Calculations on one impact of a neutral 25 eV Br atom on rearranged form of amorphous Si3N4 with F and NH (incident along the normal, on a line that passes 1.77 Å from H 0.7 Å above the top and 1.30 Å from N at the top, slab at 0 K) with r²SCAN (remark: not checked against measurements; a longer run might end differently; one trajectory, not a mean; a learned potential made the glass) yield a lasting energy change of the relaxed slab holding the Br and whatever left it, at rest, relative to the untouched slab and the free projectile of -0.66 eV. With PBEsol on HSE06 geometries, we obtain for B-site Cr in BN (boron nitride) (F-43m, cubic) (charge +1, spin 1, about Td symmetry, nucleus: B with 4 N at 1.56 to 1.57 Å, 4.43 Å from the atom with the most spin, mean of 12 alike) an isotropic ¹¹B hyperfine coupling constant of -0.02 MHz, a b(¹¹B) (A∥ = a + 2b) of 0.27 MHz, a boron-11 quadrupole coupling constant (QCC) of 0.15 MHz and a N↑ − N↓ in the atom's Voronoi cell of 0.000 electrons. Calculations on vacant Ga site near the interface of pseudomorphic Al0.25Ga0.75N on GaN(0001) (1.6 Å deep in GaN from interface 2, the N-polar (000-1) face of GaN in contact with Al0.25Ga0.75N, 4-fold N coordinated) with r²SCAN (remark: one site in one model; the defect moves or rebonds away from this site; a broken-symmetry spin state; the same calculation in HSE06 missed its lab check) yield an effective correlation energy U for defect charge q = +2 of -0.50 eV and an effective correlation energy U for defect charge q = +1 of 0.11 eV. Calculations on Sb-for-Ta substitution in amorphous TaB2 (averaged over sites) with PBEsol on r2SCAN geometries (remark: not checked against measurements; a learned potential made the glass; sites were chosen for an easy hop of the host's atom) yield a binding energy to a neighboring Ta vacancy (positive = attractive) of 0.59 eV. Calculations on a defect pair of O-site N and Al-site Zn in sapphire (alumina) (charge 0, spin 1, about C1 symmetry, nucleus: O with 4 Al at 1.86 to 1.99 Å, 2.61 Å from the atom with the most spin) with PBEsol on HSE06 geometries yield an isotropic hyperfine interaction with the oxygen-17 nucleus of -4.48 MHz, an anisotropic part b of the ¹⁷O hyperfine interaction (A∥ = a_iso + 2b) of -5.06 MHz, an oxygen-17 quadrupole coupling constant (QCC) of 1.77 MHz and a N↑ − N↓ in the atom's Voronoi cell of 0.058 electrons. With PBEsol ΔSCF on r2SCAN+rVV10 geometries, we obtain for a surface Pd atom (bonded to 9 Pd, and to Si of the adsorbate; 0.1 Å above the adsorbate-free surface's top heavy atom) beside reacted SiHMe3 (split into C3H9Si (on Pd) and H (on Pd)) on bare Pd(111) (coverage 0.95 per nm²) (remark: its lab check passed, but had no case like this; other products may be lower) a Pd 3d5/2 core-level binding energy (CLBE, Fermi-level reference, aligned to one measured peak) of 335.76 eV and a Pd 3d5/2 core-level shift with respect to the substrate line of 0.68 eV. With r²SCAN, we obtain for the oxygen vacancy with an added hydrogen atom near the interface of Al2SiO5 deposited on GaN(0001) (a-Al2SiO5/GaN(0001) Ga-face, interface 1, 0.8 Å into the a-Al2SiO5) (remark: one site in one model; not checked against measurements) a H binding energy (positive if bound) relative to interstitial H 2.8 Å into amorphous Al2SiO5, Fermi level at the CBM of GaN of 0.86 eV. With ωB97M-V//ωB97X-D3(BJ), we obtain for the gas-phase dissociation Hf(OMe)4(py)⁺ → Hf(OMe)3(py)⁺ + OCH3 (py: pyridine) (remark: not checked against measurements) an energy change on dissociation at 0 K of 0.93 eV. With harmonic transition-state theory on r2SCAN+rVV10//rev-vdW-DF2, we obtain for the reaction Al(acac)Cl2* → Al(acac)Cl* + Cl* on Al-terminated NiAl(100) (acac: acetylacetonate) (remark: the same calculation in rev-vdW-DF2 missed its lab check on barriers; an adsorbate has partly split) a decadic logarithm of the forward rate coefficient in s⁻¹ at 200 °C of 11.5, a decadic logarithm of the forward rate coefficient in s⁻¹ at 300 °C of 11.7 and a decadic logarithm of the forward rate coefficient in s⁻¹ at 400 °C of 11.8. Calculations on interstitial C near the interface of SiO2 on 4H-SiC(1-100) (1.1 Å into the amorphous SiO2 from interface 1, bonded to 1 C + 1 O at charge +2, bonded to 1 O at charge -2) with HSE (remark: one site in one model; one charge is only metastable; includes a wider rearrangement of the stack; its rebonding leaves an atom further out short of a bond; this method missed its lab check; includes rebonding) yield a vertical -2-to--1 level measured from the valence band maximum of 4H-SiC of 1.61 eV, an energy gained by relaxing the defect in charge state -1 from the geometry of charge state -2 of 1.86 eV and a mass-weighted structural difference between the equilibrium geometries in charge states -1 and -2 of 5.8 amu^½ Å. Calculations on H2 adsorbed at the bare (001) face of monoclinic HfO2 (associative (non-dissociative) adsorption at 0.95 nm⁻²) with ωB97M-V//r2SCAN+rVV10 (remark: the surface is metastable, as it has a lower form) yield an adsorbate binding energy E_b (more negative = stronger binding) of -0.27 eV. With HSE06 ΔSCF on r2SCAN+rVV10 geometries, we obtain for a Ga atom (in C2H6Ga; bonded to 2 C, and to 2 O of the surface) of the adsorbed product of the step O-H* + GaMe3 → O-GaMe2* + CH4 on rutile SnO2(110) bearing terminal and bridging OH at 4.7 and 4.7 nm⁻² respectively (adsorbed at an areal density of 0.78/nm²) (remark: its lab check passed, but had no case like this; its calibration, in a metal, may not carry over; the product may have lower forms) a Ga 2p3/2 binding energy (referenced to the vacuum level of the adsorbate-free surface, calibrated to one measured line) of 1122.34 eV. With r2SCAN+rVV10, we obtain for polar orthorhombic (Pca21) Hf0.5Zr0.5O2 with Sn on 6.25% of the cation sites ((001) film at +2% biaxial strain, one quasi-random Hf15Zr15Sn2O64 cell, uniform polarization reversal with oxygen crossing the cation planes, through Pbcm) a mean anion shift relative to the cation sublattice of 0.763 Å and an effective charge of an anion over its travel of -2.09 e. With binary-encounter-Bethe (BEB) theory on G0W0 levels//ωB97X-D3(BJ), we obtain for gaseous Si(OH)2(OEt)2 (name: diethoxydihydroxysilane) (remark: not checked against measurements) a σ_ion (total, electron impact, 100 eV) of 21.3 Å², a σ_ion (total, electron impact, 200 eV) of 17.5 Å², a σ_ion (total, electron impact, 500 eV) of 10.6 Å² and a σ_ion (total, electron impact, 1000 eV) of 6.47 Å². Calculations on gaseous Si(GeH3)(NMe2)3 (name: tris(dimethylamino)(germyl)silane) with ωB97M-V//ωB97X-D3(BJ) (remark: not checked against measurements) yield an IP_vert of 7.82 eV and an AIE of 7.42 eV. With PBEsol + Kubo-Greenwood, we obtain for randomly placed Cl atoms on Ir sites in IrAl (Pm-3m) (11.8 per 100 lattice sites, or 24% of the Ir sites, atoms at rest, averaged over directions) (remark: spin-orbit coupling, which is left out, would probably raise it; the lattice partly rebuilt itself on relaxing; a cell changed shape, which a film might not allow; not fully relaxed) a ρ_res of 272 μΩ·cm and a ratio of residual resistivity ρ_0 to defect content of 23 μΩ cm per % of sites.